| Crystal | Case | Functional | Remark | Result |
|---|---|---|---|---|
| amorphous Ga-Zn oxide (Ga:Zn = 2:1) | O atom (bonded to 2 Ga and 1 Zn; 3.80 Å from the defect) at an O vacancy (charge 0; the missing O was bonded to 3 Ga; nearest metals Ga at 1.4 Å, Ga at 1.6 Å, Ga at 2.3 Å, Ga at 3.4 Å and Zn at 3.4 Å) | LAK on r²SCAN geometries | such values missed their lab check; a learned potential made the glass | ¹⁷O C_Q 4.87 MHz |
| AlN with dual cation substitution by Zn (25%) and V (12.5%) in the layered-hexagonal (h-BN-type) phase, layers held planar | stress-free, Al₃₀Zn₁₂V₆N₄₈ SQS supercell, one configuration | r²SCAN+rVV10 | - | volume per cation 20.45 Å3; c/a 1.301 |
| gaseous Sb(SH) | name: (sulfanyl)antimony | r²SCAN-D4//ωB97X-D3(BJ) | the singlet is spin-contaminated, so the true gap is probably about twice this | singlet–triplet electronic energy gap (E_S − E_T) 0.21 eV |
| amorphous In-Ga-Zn oxide (In:Ga:Zn = 1:2:1) | Ga atom (bonded to 6 O; to 5 O without the defect; 3.37 Å from the defect) at interstitial H (charge -1; as H on metal; nearest metals Zn at 1.7 Å, Ga at 1.9 Å, Ga at 2.5 Å, Ga at 2.8 Å and Zn at 3.1 Å) | r2SCAN | such values missed their lab check; a learned potential made the glass; usually not the lowest form at this charge; includes a lasting rearrangement of the glass | gallium-71 quadrupolar coupling C_Q -7.7 MHz; η_Q 0.43 |